gas-phase dissociation SiCl(NMe2)3⁺ → SiCl(NMe2)2 + NMe2⁺ by ωB97M-V//ωB97X-D3(BJ) (remark: not checked against measurements; a ground state's spin is unsure; the ion is taken intact, though it has a lower isomer) -> energy of dissociation at 0 K 5.47 eV